Simulation summary

formula, space group, system, method, remark, energy of substitution [eV]
Al4Ga3P6As, Cm, "In dopant on a Ga site (site 1 of 3), 1 of 9 replaced", PET-OMat-S (machine-learned potential), -, 0.44
LaCN2F, Cmcm, "P dopant on a N site, 1 of 20 replaced", vdW-DF-C09, doubtful: it includes the strain energy of another functional's geometry, 3.83
ZnCoMn2, P4mm, "Ir dopant on a Co site, 1 of 8 replaced", MACE-MPA-0 (machine-learned potential), -, -0.38
zinc-blende cadmium(II) selenide, F-43m, "Au dopant on a Cd site, 1 of 16 replaced", SCAN+rVV10, doubtful: it includes the strain energy of another functional's geometry, 2.35
barium titanium oxide, C222_1, "Sr dopant on a Ba site (site 1 of 2), 1 of 6 replaced", GGA-PBEsol, -, 0.12
Bi2Ge3O9, P6_3/m, "C dopant on a Ge site, 1 of 6 replaced", r²SCAN, -, 2.59
Ba4Hf3S10, I4/mmm, "In substituting for Hf (site 2 of 2), 1 in 6", GGA-PBEsol, -, 4.57
SrCa2ZnN, Pmmm, "K substituting for Sr, 1 in 6", MACE-MPA-0 (machine-learned potential), -, 1.23